## amorphous indium gallium zinc oxide with an atomic ratio of In:Ga:Zn = 3:2:1, O atom (bonded to 2 In and 1 Ga; 3.08 Å from the defect) at an O vacancy (charge +2; the missing O was bonded to 3 In and 1 Ga; nearest metals In at 2.3 Å, In at 2.4 Å, Ga at 2.4 Å, In at 2.5 Å and Ga at 3.7 Å)
r2SCAN results
remark: such values missed their lab check; a learned potential made the glass
oxygen-17 quadrupolar coupling C_Q: 5.26 MHz
asymmetry η_Q of the quadrupole coupling tensor: 0.01

## elemental silicon-I, Au_Si-Mn_i associate, charge -1, spin 5/2, about C3v symmetry, nucleus: Au with 4 Si at 2.33 to 2.43 Å and 1 Mn at 2.52 Å, part of the defect, 2.52 Å from the atom with the most spin
HSE06 results
remark: sensitive to the k-mesh
integrated spin magnetization in the atom's Voronoi volume: 0.041 electrons
spin-up minus spin-down p occupation in the atom's PAW sphere: 0.004 electrons
d-orbital spin population in the atom's PAW sphere: 0.018 electrons